Crystal  Case  Theory  Remark  Result
gaseous CrCp(CO)2(NO)  name: dicarbonyl(cyclopentadienyl)(nitrosyl)chromium  G0W0@ωB97X-D3(BJ)//ωB97X-D3(BJ)  not checked against measurements  BE of occupied level 19 (levels counted from the highest, degeneracies grouped) 35.5 eV
gaseous TaCl4(hfac)  name: tetrachloro(hexafluoroacetylacetonato)tantalum  G0W0@ωB97X-D3(BJ)//ωB97X-D3(BJ)  not checked against measurements  BE of occupied level 19 (levels counted from the highest, degeneracies grouped) 17.2 eV; BE of occupied level 20 (levels counted from the highest, degeneracies grouped) 17.5 eV; BE of occupied level 21 (levels counted from the highest, degeneracies grouped) 17.6 eV; BE of occupied level 22 (levels counted from the highest, degeneracies grouped) 18.6 eV; BE of occupied level 23 (levels counted from the highest, degeneracies grouped) 19.6 eV; BE of occupied level 24 (levels counted from the highest, degeneracies grouped) 21.1 eV
gaseous WPhF5  name: pentafluoro(phenyl)tungsten  G0W0@ωB97X-D3(BJ)//ωB97X-D3(BJ)  not checked against measurements  BE of occupied level 19 (levels counted from the highest, degeneracies grouped) 20.1 eV; BE of occupied level 20 (levels counted from the highest, degeneracies grouped) 24.0 eV; BE of occupied level 21 (levels counted from the highest, degeneracies grouped) 26.9 eV; BE of occupied level 22 (levels counted from the highest, degeneracies grouped) 36.3 eV; BE of occupied level 23 (levels counted from the highest, degeneracies grouped) 37.3 eV
gaseous RhCl(PF3)2  name: chlorobis(trifluorophosphine)rhodium  G0W0@ωB97X-D3(BJ)//ωB97X-D3(BJ)  not checked against measurements  BE of occupied level 19 (levels counted from the highest, degeneracies grouped) 39.0 eV; BE of occupied level 20 (levels counted from the highest, degeneracies grouped) 40.6 eV